DFT results

- rhombohedral Cl6K3Ti (space group R-3): DFT-PBEsol bulk modulus 17 GPa
- tetragonal Au6CuIn2(001) slab (space group P4_2/mnm), 4.0 Å film: PET-OMat-S (machine-learned potential) γ_surf 0.70 J m⁻²
- rhombohedral Ag2Co3Cu2 (space group R3m): PBEsol+DMFT computed electronic band gap 0.00 eV
- TaNb4VN6 (space group R3), neutral V-on-Ta antisite, 48-atom cell, from the pure elements: r2SCAN+SOC defect formation energy 0.33 eV